DFT results

Q: What does PBEsol give for GaHf2N [R3m, no. 160] (at 5 GPa)?
A: The ρλ figure of merit for basal-plane transport is 13.68 10⁻¹⁶ Ω m² and the product of resistivity and electron mean free path along the c direction is 22.21 10⁻¹⁶ Ω m².

Q: What does LDA give for Ti2Ta2GeSi [P4mm, no. 99]?
A: The calculated electronic band gap is 0.00 eV.

Task: estimate the PBEsol result for TaLaO4 [I41/a, no. 88].
Answer: formation energy per atom -3.29 eV/atom

Task: estimate the PET-OMAD-S (machine-learned potential) result for AgAlGe [F-43m].
Answer: atomic volume 19.0 Å3/atom

Task: estimate the HSE06+D3 result for SnF4 [I-43m, no. 217] (remark: doubtful: two programs disagree under rVV10).
Answer: cell parameter a 5.171 angstrom

Task: estimate the PET-OMat-S (machine-learned potential) result for Co2IrNb [P4/mmm, no. 123] (biaxially strained by -1.6% in the (110) plane) (remark: without LO-TO splitting).
Answer: highest phonon wavenumber at q = 0 (without LO–TO splitting) 241 cm-1

Task: estimate the PBEsol result for GaNa4Cl5 [C2/m, no. 12].
Answer: bulk elastic modulus 26 GPa

Task: estimate the HSE06 result for Zn3Cd4S6Se [R3m, no. 160] (biaxially strained by +0.5% in the (0001) plane) (remark: without LO-TO splitting).
Answer: highest phonon wavenumber at q = 0 (without LO–TO splitting) 330 cm-1

Task: estimate the BLYP result for Ni4Pt4Fe [I4/mmm, no. 139].
Answer: total magnetic moment per atom 0.74 μB per atom

Task: estimate the optB88-vdW result for LaZnGe [P-6m2].
Answer: density of electronic states g(E) within roughly 0.4 eV on either side of the Fermi level 0.621 states/eV per atom and maximum zone-centre phonon frequency ω_max of the modelled cell 236.7 cm-1

Q: What does SevenNet-l3i5+D3(BJ) (machine-learned potential) give for LiSO3F [C2/m, no. 12] (remark: without LO-TO splitting)?
A: The highest phonon wavenumber at q = 0 (without LO–TO splitting) is 1261 cm-1.

Task: estimate the r²SCAN+SOC result for GaAl2Zn6V3 [C2/m, no. 12] (biaxially strained by -1.5% in the (001) plane).
Answer: density of electronic states g(E) within roughly 0.4 eV on either side of the Fermi level 0.321 states/eV per atom, strain energy 5.885 meV/atom and ⟨σ∥⟩ (tension positive) -4.796 GPa

Q: What does HSE06 give for Bi2ScNaO6 [R3, no. 146]?
A: The calculated minimum direct band gap is 1.918 eV.

Q: What does LDA give for Ti3Ge4Si2 [C222]?
A: The density of electronic states g(E) within roughly 0.2 eV on either side of the Fermi level is 0.455 states/eV per atom.

Q: What does PBEsol on HSE06 bands + spin-orbit coupling give for SiGe [Pmma] (+1.5% biaxial strain in the (010) plane) (remark: doubtful)?
A: The one-third of the trace of the electron mobility tensor at 300 K is 16460 cm² V⁻¹ s⁻¹, the mean electron mobility in the plane of strain at 300 K is 21100 cm² V⁻¹ s⁻¹, the 300 K electron mobility, perpendicular to the plane of strain is 7164 cm² V⁻¹ s⁻¹, the μh (300 K, directional average) is 3188 cm² V⁻¹ s⁻¹, the mean mobility of holes parallel to the strained plane at 300 K is 1417 cm² V⁻¹ s⁻¹ and the hole mobility μ⊥ at 300 K (perpendicular to the strain plane) is 6730 cm² V⁻¹ s⁻¹.

Q: What does HSE06 give for AlGaSb2 [I-42d, no. 122]?
A: The me* is 0.15 mₑ.